Calculated properties

Within r²SCAN+rVV10, Hf(NO3)4 adsorbed on a full inhibitor layer of butanethiol (bound by BuSH → C4H9S* + ½ H2; 5.7 per nm²) on clean (0001) surface of ruthenium (1.57 nm² cell) (remark: not checked against measurements; the adsorbed precursor is ionized, so this holds only at about one per cell) is found to have an energy of molecular adsorption, with negative values meaning bound of -0.78 eV.
Within rev-vdW-DF2//r²SCAN+rVV10, triethylaluminium adsorbed on a full inhibitor layer of aniline (bound by aniline → C6H6N* + ½ H2; 2.6 per nm²), less one molecule per cell, on clean (110) surface of molybdenum (1.54 nm² cell) (remark: not checked against measurements) is found to have an energy of molecular adsorption, with negative values meaning bound of -1.86 eV.
Bis(cyclopentadienyl)dimethylhafnium adsorbed on a full inhibitor layer of bis(dimethylamino)dimethylsilane (bound by SiMe2(NMe2)2 + H* → SiC4H12N* + C2H7N; 2.1 per nm²) on amorphous SiO2 with 4.1 OH per 100 Å² of surface (1.45 nm² cell) was studied in optB88-vdW//r²SCAN+rVV10 (remark: not checked against measurements; one patch of a glass that a learned potential made; the slab has a lower form), where its energy of molecular adsorption, with negative values meaning bound equals -1.15 eV.
Within HSE06-D3(BJ)//r²SCAN+rVV10, W(CO)6 adsorbed on a full inhibitor layer of aniline (bound by aniline + OH* → C6H6N* + H2O; 4.5 per nm²) on amorphous Al2O3 with 7.2 OH per 100 Å² of surface (1.11 nm² cell) (remark: not checked against measurements; one patch of a glass that a learned potential made; the slab has a lower form) is found to have an energy of molecular adsorption, with negative values meaning bound of -0.43 eV.